DFT results

h-BN, Si_B-C_N associate, at the measured lattice, charge +1, spin 1/2, about Cs symmetry, nucleus: N with 3 B at 1.44 to 1.46 Å, 2.57 Å from the atom with the most spin, mean of 2 alike by r2SCAN on HSE06 geometries → quadrupole coupling eQVzz/h of ¹⁴N -0.46 MHz, net spin on the atom (in its Voronoi cell) 0.024 electrons
wurtzite AlN in P63mc, Ca on Al's site next to interstitial H, charge +1, spin 1/2, about C1 symmetry, nucleus: N with 4 Al at 1.86 to 1.90 Å, 2.8 Å from the atom with the most spin by r2SCAN on HSE06 geometries → quadrupole coupling eQVzz/h of ¹⁴N -0.12 MHz, net spin on the atom (in its Voronoi cell) 0.065 electrons
GaN, Zn_Ga-Cd_Ga associate, charge -1, spin 1/2, about C1 symmetry, nucleus: N with 3 Ga at 1.92 to 1.93 Å and 1 Zn at 2.02 Å, 3.07 Å from the atom with the most spin by DD-PBE0 on HSE06 geometries (remark: the sign means little, as η is near 1) → quadrupole coupling eQVzz/h of ¹⁴N -0.32 MHz